Calculated properties

Calculations on an O atom (bonded to 2 Ga and 1 Zn; 3.63 Å from the defect) at interstitial H (charge -1; as a hydroxyl; nearest metals In at 2.3 Å, Zn at 2.3 Å, Zn at 2.6 Å, In at 2.7 Å and In at 2.8 Å) in amorphous oxide with a metal composition of In:Ga:Zn = 3:1:1 with r²SCAN (remark: not checked against measurements; a learned potential made the glass; it may ionize in a larger cell; metals trap two of the electrons, and in HSE06 such forms are almost never as stable as charge +1; without the cell's charged background, about 0.2 eV higher per unit of positive charge; with the core hole its sign may differ) yield a ΔEB(O 1s, initial state) with respect to the pristine-film O average of -0.76 eV and an O 1s BE shift (initial state only, same atom, defective minus pristine) of -0.54 eV.
With r2SCAN+rVV10, we obtain for wurtzite Zn0.67Mg0.33O with Se on 8.33% of the anion sites (stress-free, one quasi-random Zn32Mg16O44Se4 cell, uniform polarization reversal through the layered hexagonal structure) a mean anion displacement relative to the cations of 1.233 Å and an average dynamical charge per anion along the switching path of -1.98 e.